Simulation summary

Within PBEsol on HSE06 geometries, zirconium substituting for lanthanum in hexagonal lanthanum oxide (space group P-3m1, #164) (charge 0, spin 1/2, about Cs symmetry, nucleus: La with 7 O at 2.34 to 2.77 Å, 6.4 Å from the atom with the most spin, mean of 2 alike) (remark: hardly checked against measurements for such a metal; this charge is never the stable one; the isotropic part lacks core polarization) is found to have a ¹³⁹La isotropic hyperfine coupling constant of 13.2 MHz and an axial component T of the ¹³⁹La A-tensor (A∥ = a_iso + 2T) of -0.28 MHz.